DFT results

According to r2SCAN+U, NaFePdF6 (P312) has a calculated bandgap energy of 2.3 eV.